Na3OI (Pm-3m, no. 221) / DFT (r2SCAN) / calculated Eg: 2.8 eV
Li5Mn3Ti2O10 (P-1, no. 2) / r2SCAN+U / calculated Eg: 1.4 eV
SrLa2Al2O7 (Cmmm, no. 65) / hybrid DFT (HSE06) / calculated Eg: 4.7 eV
calcite-type FeBO3 / r2SCAN+U / calculated Eg: 2.6 eV
C6H8O2N3Cl (P21/c) / GW (G₀W₀@r2SCAN) / calculated Eg: 5.0 eV
HoTiO3Cl (C2/m, no. 12) / r2SCAN+rVV10 (remark: 4f levels left out) / calculated Eg: 3.7 eV
Hf2(CN2)N2 (P-3m1) / r2SCAN+rVV10 / calculated Eg: 2.8 eV
LiCu2SbS4 (I-42m, no. 121) / r2SCAN+rVV10 / calculated Eg: 0.4 eV